Simulation summary

With DFT (r2SCAN), we obtain for the 12 O atoms (those within 4 Å of the defect) at an O vacancy (charge +2; the missing O was bonded to 1 In, 2 Ga and 1 Zn; nearest metals Ga at 2.1 Å, Ga at 2.2 Å, In at 2.5 Å, Zn at 2.8 Å and Ga at 3.7 Å) in reduced-density amorphous InGaZnO₄ (ρ = 5.53 g cm⁻³) (remark: not checked against measurements; a learned potential made the glass; without the cell's charged background, about 0.2 eV higher per unit of positive charge) a mean initial-state O 1s binding-energy shift (relative to the same atoms without the defect) of 0.19 eV.
With HISS, we obtain for a Si dangling bond (backed by two Si and one O) near the interface of SiO2 on Si(001) (1.2 Å into the Si from interface 1, total charge -1, reaction: Si-H → bare Si + H in a nearby bond) (remark: one path at one site in one model; a carrier stays in the bands, so the reacting atoms have another charge; the same calculation in HSE06 missed its lab check) a forward barrier of 3.18 eV, a reverse barrier of 0.60 eV and a reaction energy (final less initial state) of 2.58 eV.
With non-spin-polarized r2SCAN+rVV10//rev-vdW-DF2 in VASP, we obtain for the elementary step CH₃N* → CH₂N* + H* on the RuAl(100) surface (remark: the same calculation in rev-vdW-DF2 missed its lab check; these minima needn't be the lowest) a forward barrier from the local minimum just before the transition state of 0.708 eV and a reverse barrier from the local minimum just after the transition state of 0.248 eV.
With DD-PBE0 on HSE06 geometries, we obtain for a vacancy of C next to a vacancy of Si in 3C-SiC (space group F-43m) (3C polytype, charge 0, spin 1, about C3v symmetry, nucleus: Si with 4 C at 1.88 to 1.89 Å, 4.65 Å from the atom with the most spin, mean of 3 alike) (remark: the isotropic part lacks core polarization) an isotropic ²⁹Si hyperfine coupling a of -1.62 MHz and an axial ²⁹Si hyperfine coupling b (A∥ = a + 2b) of -0.33 MHz.
Calculations on the splitting of the germanium model compound GeH₂(OH)-GeH₃ at the Ge-Ge bond by the OH⁻ anion in water (3 extra explicit H2O, [etchant] = 1 M, associative pathway) with ωB97M-V/SMD//B3LYP-D4 (remark: this method missed its lab check; ωB97M-V's barriers for Ge and SiGe are far above those from measured etch rates) yield a gas-phase electronic part of the Gibbs energy barrier at 25 °C of -39.4 kJ/mol, a continuum solvation part of the Gibbs energy barrier at 25 °C of 72.4 kJ/mol, a zero-point part of the Gibbs energy barrier at 25 °C of -3.8 kJ/mol, a thermal enthalpy part of the Gibbs energy barrier at 25 °C of 0.1 kJ/mol and an entropic (-TΔS) part of the Gibbs energy barrier at 25 °C of 49.1 kJ/mol.
With vdW-DF2, we obtain for 3-hexyne adsorbed on bare Cu(111) (molecular adsorbate, areal density 0.67 nm⁻²) a shortest bond from adsorbate C to surface Cu of 2.15 Å.
Calculations on an O atom (neighbours Zn at 1.99 Å (which has 5 O), In at 2.00 Å (5 O), In at 2.05 Å (5 O)) in In-Ga-Zn oxide (amorphous, 10:1:1 metal atomic ratio) (quenched structure 2, no defects) with LAK ΔSCF on r2SCAN geometries (remark: not checked against measurements; a learned potential made the glass) yield a core-level O 1s binding-energy shift (relative to its element's mean in the defect-free film) of -0.22 eV.
Calculations on the gas-phase reaction SiCl(CH3)3 + Si(OH)2(OSiH3)2 → Si(CH3)3(OSi(OH)(OSiH3)2) + HCl (second reactant: a molecular model of a geminal silanol; surface modeled: silica) with ωB97X-D3(BJ) yield a reaction entropy at 298 K and 1 bar of -26.5 J/(mol K) and a zero-point contribution to the reaction enthalpy of -9.6 kJ/mol.